First-principles data

CsRb2GaO3 (space group C2/m) by r²SCAN -> mean Bader charge (Cs) 0.81 e, mean Bader charge (Rb) 0.82 e, mean Bader charge (Ga) 1.78 e, mean Bader charge (O) -1.41 e
Ba4Sn9Bi3 (space group P63/mmc, no. 194) by r²SCAN -> mean Bader charge (Ba) 1.24 e, mean Bader charge (Sn) -0.40 e, mean Bader charge (Bi) -0.44 e